Calculated properties

| Crystal | Symmetry | Case | Theory | Result |
|---|---|---|---|---|
| LiBiZr2Se6 (lithium bismuth zirconium selenide) | Pmm2 | - | PBEsol | density 5.090 g/cm³; mean distance to the nearest neighbour 2.585 Å; lattice constant a 5.160 Å; lattice constant b 10.34 Å; lattice constant c 5.335 Å; mean distance from the Se site to its first shell of neighbours 2.709 Å |
| AlB3N4 | P-43m | - | HSE06@PBE | theoretical band gap 5.0 eV |
| NbWTe4 (niobium tungsten telluride) | Pmn2_1 | (100) plane strained biaxially by +2.4%, remaining dimensions unchanged | PBE | density of states within about 0.4 eV of the Fermi level 0.393 states/eV per atom |
| TiV3O8 (titanium vanadium oxide) | P2/m | +1% equibiaxial strain in (001) | SevenNet-0 (machine-learned potential) | volume 10 Å³/atom |